Zn4S3Te (space group P3m1)
functional: Stillinger-Weber (force field)
c44: 25.87 GPa
Poisson's ratio (Voigt–Reuss–Hill average): 0.349
longitudinal wave velocity of the polycrystalline aggregate: 5.840 km s⁻¹
S-wave velocity of the polycrystalline material: 2.812 km s⁻¹
Debye temperature from elastic constants: 334.8 K

NaAlP2Se6 (space group C2)
functional: vdW-DF2
average volume per atom: 27.1 Å3/atom

LaMg6Al2 (space group P4/mmm)
functional: r²SCAN
average volume per atom: 23.4 Å3/atom

TiRu2PtAl2 (space group Cmmm)
functional: PET-OMAD-S (machine-learned potential)
K0: 204 GPa

ordered YIn0.5Ga0.5N2 (space group Amm2)
functional: LDA
minimum optical phonon frequency ω_min at the Γ point (imaginary modes negative): 67.96 cm^-1

pyrite-type silicon diarsenide (space group Pa-3)
functional: MGGAC
density of states within about 0.4 eV of the Fermi energy: 0.095 states/eV per atom

MoS3 (space group Imma), +1% biaxial strain in the (001) plane
functional: CHGNet 0.3.0 (machine-learned potential)
E_strained − E_unstrained: 1.513 meV atom⁻¹
mean in-plane stress (negative in compression): 1.404 GPa

ordered BeZn0.5Cd0.5Te2 (space group Pm)
functional: r²SCAN+D3(BJ)-ATM
remark: doubtful
harmonic average of the effective mass of holes over crystal directions: 0.341 m₀